Calculated properties

According to r²SCAN molecular dynamics, one impact of a neutral 15 eV He atom on clean (100)-oriented tungsten surface (incidence along the surface normal, impact parameter 0.42 Å with respect to first-layer W and 1.76 Å with respect to W at 1.5 Å depth, surface temperature 0 K, depth counted downward from the top host atom) (remark: one trajectory, not a mean) has a kinetic energy of the projectile (at 0.5 fs) of 14.98 eV, a kinetic energy of the projectile (at 2.9 fs) of 14.91 eV, a kinetic energy of the projectile (at 5.3 fs) of 14.76 eV, a kinetic energy of the projectile (at 7.8 fs) of 13.50 eV, a kinetic energy of the projectile (at 10.5 fs) of 1.80 eV and a kinetic energy of the projectile (at 11.9 fs) of 6.32 eV.